Simulation summary

Formula & Space group & System & Theory & Remark & E_f [eV] \\
\hline
LaHfAu2Ga2 & Amm2 & Vac(Au)[0] defect, supercell size: 24 atoms, reference: pure elements & HSE06 hybrid DFT & doubtful: it includes the strain energy of another functional's geometry & 2.2 \\
Lu2Si2O7 & P21/m & neutral O vacancy (site 1 of 5), 44-atom cell, from the pure elements & MS1 & doubtful: it includes the strain energy of another functional's geometry & 5.8 \\
Y2Sc4InN7 & Imm2 & Vac(Sc)[0] defect (site 2 of 4), supercell size: 28 atoms, reference: pure elements & MS1 & doubtful: it includes the strain energy of another functional's geometry & 9.4 \\
Si13C & Imm2 & neutral Si vacancy (site 3 of 7), 28-atom cell, C-rich & rMS-RPBEl & doubtful: it includes the strain energy of another functional's geometry & 4.0 \\
In3GaTe2Se2 & R3m & Vac(Te)[0] defect (site 1 of 2), supercell size: 32 atoms, reference: pure elements & MACE-MPA-0+D3(BJ) (machine-learned potential) & - & 1.6 \\
VH4O2Cl2 & C2/m & Cl(i)[0] defect, supercell size: 45 atoms, reference: pure elements & GGA-PBEsol & not the ground state; doubtful: the cell isn't fully relaxed & -1.3 \\
Cs2PaF7 & C2/c & Li(i)[0] defect, supercell size: 40 atoms, reference: pure elements & r2SCAN meta-GGA & doubtful: it includes the strain energy of another functional's geometry & -1.2 \\
RuCuCo2Al4 & I4/mmm & Vac(Ru)[0] defect, supercell size: 32 atoms, reference: pure elements & r²SCAN+SOC & - & 1.6 \\
TiRh2Al & I4/mmm & Vac(Rh)[0] defect, supercell size: 32 atoms, reference: pure elements & HSE06 hybrid DFT & doubtful: it includes the strain energy of another functional's geometry & 2.9 \\
SbTeI & C2/m & neutral Te-on-Sb antisite, 36-atom cell, from the pure elements & rVV10 & doubtful & 1.0 \\
Ta4W3Ru & Pmmm & Vac(Ta)[0] defect (next to 8 W), supercell size: 32 atoms, reference: pure elements & GGA-PBEsol & - & 5.4 \\
TaPd5Al & P4/mmm & Vac(Ta)[0] defect, supercell size: 28 atoms, reference: pure elements & GGA-PBEsol & - & 2.7 \\
MgLa2MoO6 & R-3 & Vac(La)[0] defect, supercell size: 30 atoms, reference: pure elements & r²SCAN+D3(BJ)-ATM & doubtful: it includes the strain energy of another functional's geometry & 5.4 \\
Nb4FeP & P4/mcc & Nb(Fe)[0] defect, supercell size: 24 atoms, reference: pure elements & GGA-PBEsol & - & 2.6 \\
ZrOsAs & P31m & Zr(Os)[0] defect, supercell size: 27 atoms, reference: pure elements & GGA-PBEsol & - & 0.0 \\
CaAg2SnS4 & I-42m & neutral Ca interstitial, 32-atom cell, from the pure elements & r²SCAN+D3(BJ) & - & -2.4 \\
HfZr2PtTe8 & P3m1 & Vac(Zr)[0] defect (site 2 of 2), supercell size: 36 atoms, reference: pure elements & rVV10 & doubtful: the cell's symmetry or starting geometry may have kept it from a lower structure & 4.7 \\
Mg3Hf2 & R-3m & Vac(Mg)[0] defect (next to 12 Mg), supercell size: 35 atoms, chemical potential limit: Mg-rich & GGA-PBEsol & - & 0.8 \\
CrHfCN & P3m1 & Vac(Hf)[0] defect (next to 3 C and 3 N), supercell size: 48 atoms, reference: pure elements & GGA-PBEsol & - & 5.9 \\
HfWMo2Si8 & Cmmm & C(i)[0] defect, supercell size: 24 atoms, reference: pure elements & MACE-MPA-0 (machine-learned potential) & - & 3.0 \\
Cs2SrCdCl6 & Fm-3m & Sr(i)[0] defect, supercell size: 30 atoms, reference: pure elements & DFT-LDA & doubtful: it includes the strain energy of another functional's geometry & 0.9 \\
TaMnIrRh & I-4m2 & Ir(Ta)[0] defect, supercell size: 32 atoms, reference: pure elements & GGA-PBEsol & - & 0.8 \\
MgTiPd & P4/nmm & Vac(Ti)[0] defect, supercell size: 54 atoms, reference: pure elements & MS0 & doubtful: it includes the strain energy of another functional's geometry & 3.5 \\
ZnSe & R3m & Vac(Se)[0] defect (site 2 of 4), supercell size: 32 atoms, chemical potential limit: Se-rich & GGA-PBEsol & - & 3.6 \\
Y2Ir5P2 & P4/mmm & neutral P vacancy, 36-atom cell, from the pure elements & r2SCAN meta-GGA & - & 3.7 \\
ReMoNb$_2$Se$_8$ & Pmm2 & neutral antisite Re on the Se sublattice (site 2 of 4), pure-element reservoirs, 24-atom supercell & HSE06 hybrid DFT & doubtful: it includes the strain energy of another functional's geometry & 4.4 \\
CaPb4S5 & Immm & neutral S vacancy (site 1 of 3), 30-atom cell, from the pure elements & r2SCAN meta-GGA & - & 3.1 \\
In6Ga2P3As5 & P1 & Ga(P)[0] defect (next to 2 Ga and 2 In), supercell size: 32 atoms, reference: pure elements & DFT-LDA & doubtful: it includes the strain energy of another functional's geometry & 1.6 \\
Ni7Cu2 & P-31m & Vac(Cu)[0] defect, supercell size: 27 atoms, chemical potential limit: Ni-rich & GGA-PBEsol & - & 1.7 \\
In2AlP3 & C2221 & In(Al)[0] defect, supercell size: 24 atoms, reference: pure elements & HSE06 hybrid DFT & doubtful: it includes the strain energy of another functional's geometry & 0.9 \\
Sc14HfTi & Amm2 & Ti(i)[0] defect, supercell size: 32 atoms, reference: pure elements & HSE06 hybrid DFT & doubtful: it includes the strain energy of another functional's geometry & 1.0 \\
Hf3ZrC2S2 & P3m1 & Vac(Hf)[0] defect (site 2 of 3), supercell size: 32 atoms, reference: pure elements & GGA-PBEsol & - & 4.6 \\